Ba4Mg3Zn [P4/mmm], neutral Zn-on-Mg antisite (next to 8 Ba and 6 Mg), 32-atom cell by r2SCAN+SOC -> DOS near EF (about ±0.4 eV) 0.895 states/eV per atom
MgAg₂MnO₄ [P2/m], neutral Ag on the Mn site, 32-atom cell, chemical potentials of the pure elements by DFT (PBEsol) -> defect formation energy 5.87 eV